- Li3Cl2At in Imm2: r²SCAN+D3(BJ) (remark: doubtful) harmonic mean of the directional hole effective masses 0.854 m₀
- ScPOTeSe2 in P1: DFT (r2SCAN) harmonic mean of the directional hole effective masses 0.790 m₀